{"compound": "IrAsTe", "space_group": "P2_13", "method": "HSE06", "median of the energy distribution of optical transitions [eV]": 4.616}
{"compound": "Zr4NbCN4", "space_group": "R-3m", "system": "B(i)^{×}, 30-atom cell", "method": "HSE06", "DOS within ~0.4 eV of E_F [states/eV per atom]": 0.251}
{"compound": "indium hafnium selenide In2HfSe3", "space_group": "P2_1/m", "method": "N12", "theoretical E_g^dir [eV]": 0.229}
{"compound": "vanadium tin selenide VSnSe4", "space_group": "C2/m", "system": "two-dimensional (2D) nanosheet, 2 layers", "method": "PBEsol+DMFT", "largest screened d-shell local moment in the paramagnetic phase [μ_B]": 0.911, "maximum short-time (τ = 0) d-shell moment [μ_B]": 1.997, "mass enhancement m*/m": 1.814}
{"compound": "indium gallium antimonide In2GaSb3", "space_group": "Imm2", "system": "(010) face, 13.5 Å film", "method": "r2SCAN", "mean distance to the closest neighbouring atom [Å]": 2.730, "geometric slab thickness excluding atomic radii [Å]": 11.74, "closest atom–atom distance [Å]": 2.672}
{"compound": "NiCu5 intermetallic", "space_group": "P-3m1", "system": "(11-20) face, 3.8 Å film", "method": "WC", "net magnetization [μB per atom]": 0.09}
{"compound": "HfSn2GeO8(100)", "space_group": "Cmmm", "system": "9.9 Å film", "method": "HISS+SOC", "theoretical E_g^dir [eV]": 3.627}
{"compound": "monazite-type calcium selenate", "space_group": "P2_1/c", "system": "V(Ca)^{×}, 24-atom cell", "method": "PBEsol", "mean radial displacement of the defect's first coordination shell (positive outward) [Å]": 0.178, "maximum host-atom displacement [Å]": 0.584}
{"compound": "chalcopyrite copper aluminum disulfide", "system": "In(Cu), 1 in 8", "method": "r2SCAN+SOC", "remark": "doubtful: it includes the strain energy of another functional's geometry", "substitutional energy [eV]": 2.23}
{"compound": "MgCu4P2", "system": "(001) film, about 9 Å thick (on the ordered crystal's own axes)", "method": "r2SCAN", "DOS within ~0.2 eV of E_F [states/eV per atom]": 0.158}
{"compound": "Ni2Cu13 intermetallic", "space_group": "P-1", "system": "(010) face, 10.7 Å film", "method": "MEAM (force field)", "surface energy σ [J m⁻²]": 1.45}
{"compound": "ordered In0.625Ga0.375Te0.5Se0.5", "space_group": "Cm", "method": "r2SCAN+D3(BJ)", "formation energy per atom [eV atom⁻¹]": -0.48}
{"compound": "wolframite-type indium niobate", "system": "Pt(In), 1 in 8", "method": "MS1", "total spin magnetic moment of the cell [μ_B]": 1, "largest local magnetic moment (spin contribution) [μ_B]": 0.543}
{"compound": "CdO", "system": "(110) film, about 11 Å thick, with Hg for the outermost Cd", "method": "MS0", "theoretical bandgap [eV]": 0.00}
{"compound": "Ga4BP4Sb", "space_group": "R3m", "method": "r2SCAN+D4", "DOS within ~0.2 eV of E_F [states/eV per atom]": 0.092}
{"compound": "TaAsSe", "space_group": "Immm", "method": "vdW-DF-cx", "mean atomic volume [Å^3/atom]": 19.0}
{"compound": "molybdenum ditelluride", "space_group": "P-6m2", "system": "two-dimensional (2D) nanosheet, 1 layer", "method": "LDA", "ionization energy [eV]": 5.09, "experimental value": "MoTe2 (P63/mmc): ionisation energy 4.9 eV ((0001) face, photoemission)"}
{"compound": "Ba6HfO8", "space_group": "Fm-3m", "method": "mBJ", "theoretical largest spacing between adjacent energy levels near the Fermi level [eV]": 4.173, "theoretical highest occupied to lowest unoccupied eigenvalue gap [eV]": 4.173}
{"compound": "Pb4CdTe5", "space_group": "C2/m", "method": "MACE-MPA-0 (machine-learned potential)", "lowest optical phonon frequency at Γ (imaginary shown as negative) [cm⁻¹]": 26.89}
{"compound": "Cd3Zn2SSe4", "space_group": "R3m", "system": "(11-20) surface, 6.2 Å film", "method": "r2SCAN", "surface energy σ [J m⁻²]": 0.40}
{"compound": "CsPo", "space_group": "P63/mmc", "method": "PET-MAD-S 1.6 (machine-learned potential)", "formation energy per atom [eV atom⁻¹]": -0.96}
{"compound": "BaSnNb2O8", "space_group": "P-1", "system": "neutral Nb vacancy, 36-atom cell, from the pure elements", "method": "BLYP", "remark": "doubtful: it includes the strain energy of another functional's geometry", "formation energy [eV]": 12.97}
{"compound": "Ti6Ge2Pt", "space_group": "P-62m", "method": "LAK", "DOS within ~0.4 eV of E_F [states/eV per atom]": 0.876}
{"compound": "tantalum molybdenum nitride TaMoN", "space_group": "R3m", "system": "(11-20) face, 4.4 Å film", "method": "r2SCAN+SOC", "DOS within ~0.2 eV of E_F [states/eV per atom]": 0.450}
{"compound": "calcium indium bromide CaInBr3", "space_group": "Cmcm", "system": "(110) face, 8.0 Å film", "method": "r2SCAN", "surface energy σ [J m⁻²]": 0.25}
{"compound": "Ba8ZnGa2 intermetallic", "space_group": "C2/m", "system": "(110) face, 5.5 Å film", "method": "r2SCAN", "vacuum work function [eV]": 2.24}
{"compound": "MnRuCoSn", "space_group": "F-43m", "system": "(110) surface, 8.6 Å film", "method": "N12", "net magnetization [μB per atom]": 0.98}
{"compound": "Li2MnTeO6(100)", "space_group": "C2", "system": "4.7 Å film", "method": "HSE06", "mean distance to the closest neighbouring atom [Å]": 1.829, "geometric slab thickness excluding atomic radii [Å]": 3.818, "closest atom–atom distance [Å]": 1.660}
{"compound": "Ti2CoCu", "space_group": "P4mm", "method": "EAM (force field)", "remark": "without LO-TO splitting", "maximum zone-center phonon frequency (no LO-TO splitting) [cm⁻¹]": 277}
{"compound": "rutile GeO2", "space_group": "P42/mnm", "system": "(100) surface, 8.9 Å film", "method": "LDA", "remark": "doubtful: it includes the strain energy of another functional's geometry", "surface energy σ [J m⁻²]": 1.40}
{"compound": "W3VS4Te4", "space_group": "P3m1", "system": "As substituting for Te (site 2 of 4), 1 in 16", "method": "r2SCAN+rVV10", "DOS within ~0.4 eV of E_F [states/eV per atom]": 0.174, "spin polarisation in the vicinity of the Fermi level [%]": -26.61, "total spin magnetic moment of the cell [μ_B]": 4.763, "largest local magnetic moment (spin contribution) [μ_B]": 1.161}
{"compound": "Ti2Pt3Pd3 intermetallic", "space_group": "P6_3/mmc", "system": "V(Pt)^{×}, 48-atom cell", "method": "HSE06", "DOS within ~0.4 eV of E_F [states/eV per atom]": 0.197}